First-principles data

With r²SCAN+rVV10, we obtain for C10H8N6 (space group P21) a shear modulus of 7.4 GPa, a Young's modulus of 19.1 GPa, a Poisson ratio of 0.30, a density of 1.58 g/cm³, a hydrostatic bulk modulus of 15.2 GPa and a universal anisotropy index of 5.6.

Calculations on Sn2GaMg2 (space group Cmc21, No. 36) with r2SCAN meta-GGA yield a unscreened plasma energy of free electrons of 5.14 eV, a least unscreened plasma energy over polarisations of 3.78 eV, a lowest plasmon of 13.10 eV, a plasmonic quality −ε1/ε2 at 633 nm of 1.0, a sunlight absorbed by an opaque piece of 20 % and a daylight through a 10 nm film of 11 %.

With r²SCAN+rVV10, we obtain for Tl4CeBi3Se8 (space group R-3m) a formation energy of -0.77 eV per atom.

Calculations on B2 ThAs with r2SCAN meta-GGA yield an absorption of a small sphere in water (400 to 700 nm) of 7.3 μm²/μm³ and an absorption of a small sphere in water (700 to 1350 nm) of 6.7 μm²/μm³.

Calculations on B2 CoHf with r2SCAN meta-GGA yield an electrons per atom (filled shells, Hf 5d) of 3.2, a band centre from the Fermi level (filled shells, Hf 5d) of -2.65 eV, an electrons per atom (filled shells, Co 3d) of 7.8 and a band centre from the Fermi level (filled shells, Co 3d) of -2.54 eV.

Calculations on Mn4SrF12 (space group Im-3m, No. 229) with r²SCAN+U yield a volume of 15.1 Å³ per atom.

Calculations on Bi2CuSe4O12 (space group P21/c, No. 14) with r²SCAN+U yield a site moments (Cu) of 0.71 μB.

With r2SCAN meta-GGA, we obtain for IrCo3 (space group Pmm2, No. 25) a calculated band gap with spin-orbit coupling of 0.00 eV.

With r2SCAN meta-GGA, we obtain for Au4Ca3Sr (space group P4/mmm, No. 123) a colour CIELAB (L*) of 68, a colour CIELAB (a*) of 21, a colour CIELAB (b*) of 0.00 and a colour CIELAB (C*) of 21.

Calculations on Cu4Te5O12Cl4 (space group P4/n, No. 85) with r2SCAN meta-GGA yield a distance to the next valence band of its spin of 0.00 eV.

With r²SCAN+rVV10, we obtain for C17H14N2O (space group P-1, No. 2) a volume of 9.3 Å³ per atom.

Calculations on Sn3AlNb12 (space group Pmmm, No. 47) with r2SCAN meta-GGA yield a colour CIELAB (L*) of 79, a colour CIELAB (a*) of 2, a colour CIELAB (b*) of 1 and a colour CIELAB (C*) of 2.